Calculated properties

crystal	symmetry	method	calculated band-gap energy [eV]	measured
Ti2NbIn	Cmmm	PBEsol+DMFT	0.00	-
Ag2O	Cmcm	HSE06	0.84	Ag2O (Pn-3m): band gap = 1.2 eV